Calculated properties

Task: estimate the ωB97X-D3(BJ) result for the transition state of the gas-phase protolysis Ni(CH2CHCH2)Cp + HBr → NiCpBr + CH3CHCH2 (singlet path).
Answer: Ni-C distance (breaking bond) 1.93 Å, Ni-C Mayer bond order (breaking bond) 1.70, H-Br distance (breaking bond) 1.98 Å, H-Br Mayer bond order (breaking bond) 0.40, Ni-Br distance (forming bond) 3.49 Å and Ni-Br Mayer bond order (forming bond) 0.08